| Compound | Case | Method | Result |
|---|---|---|---|
| ligand-exchange pathway from Nb(CH₃O)₅ + Al(CH₃)₃ to Nb(CH₃O)₄(CH₃) + Al(CH₃O)(CH₃)₂ in the gas phase | - | ωB97X-D3(BJ) | d(Nb–C) of the new bond in the first product 2.18 Å; Mayer bond order of the new Nb-C bond in the first product 1.06; partial atomic charge (Hirshfeld) on Nb in product 1 0.94 e; distance between the newly bonded Al and O atoms in the second product 1.70 Å; Al–O Mayer bond order in the second product (new bond) 1.14; Hirshfeld charge of the aluminum atom in the second product 0.62 e |
| the reactant complex of the gas-phase ligand exchange Nb(CH3)3Cl2 + SiH2Cl2 → Nb(CH3)2Cl3 + SiH2ClCH3 | singlet | ωB97X-D3(BJ) | Nb-C bond length (bond that breaks during the reaction) 2.13 Å; MBO of the Nb–C bond that breaks in the reaction 1.14; Si-Cl bond length (bond that breaks during the reaction) 2.05 Å; MBO of the Si–Cl bond that breaks in the reaction 1.12; distance between the Nb and Cl atoms that become bonded in the reaction 3.82 Å; Mayer bond order of the new Nb–Cl bond made by the reaction 0.04 |